DFT results

Within transition-state theory on r2SCAN+rVV10, the reaction AlCl2* → AlCl* + Cl* (decomposition of an adsorbed fragment; the group's Cl moves to a surface Ge atom that is bonded to its site, and its Al atom bonds to a surface Ge atom that is two bonds from its site) at neighbouring atoms of two dimers in one row (Ge-AlCl2 and Ge-Cl) on otherwise clean Ge(001)-2×1 (2.56 nm² cell) (remark: this method missed its lab check on barriers; a higher saddle may lie on the way; a state with two lone dangling bonds may have a lower, spin-polarized form; the surface rearranged as it relaxed) is found to have a log10[k(300 °C)/s⁻¹] of 2.3, a log10[k(400 °C)/s⁻¹] of 3.8 and a log10[k(500 °C)/s⁻¹] of 4.9.

Within transition-state theory on HSE06-D3(BJ)//r2SCAN+rVV10, the etch step (*Si)(*SiH)Si(OH)2 + H2O(g) + H2O(g) → (*Si)Si(OH)3 + *SiH2 + H2O(g) (H2O breaking the Si-Si chain bond, with a second H2O as the proton's relay; once the site has reacted with 1 H2O) on H-terminated Si(110) (one H per surface Si atom) (computational cell spanning 1.25 nm² in the surface plane) (remark: r2SCAN+rVV10 missed its lab check on barriers) is found to have a log base 10 of the per-second reaction rate constant of the adsorbed species at 25 °C of -19.9, a log base 10 of the per-second reaction rate constant of the adsorbed species at 250 °C of -6.7 and a log base 10 of the per-second reaction rate constant of the adsorbed species at 600 °C of 0.4.